compound	case	method	remark	reaction energy (each species adsorbed separately) [eV]
the reaction H2* → 2 H* on Al/Cu-terminated η2-CuAl(001) (axes b < c < a)	-	RPBE//rev-vdW-DF2	not checked against measurements	-0.26
the reaction HCOOH* → HCOO* + H* on Ir(211) precovered with 1.6 (EtCp) per nm²	1.82 nm² cell	rev-vdW-DF2	not checked against measurements	-1.21
reaction Ru(acac)2(CO)* → Ru(acac)2* + CO* on Al/Ru-terminated RuAl(110)	acac: acetylacetonate	rev-vdW-DF2	this method puts whole depositions too far uphill	-0.28
C₂H₆* dissociation to 2 CH₃* on the Al termination of Ni₂Al₃(10-11)	-	RPBE//rev-vdW-DF2	not checked against measurements	-0.70